First-principles data

When NiZrWN4 (space group P-1) is calculated with r2SCAN, the mean atomic volume is 12.1 A^3/atom.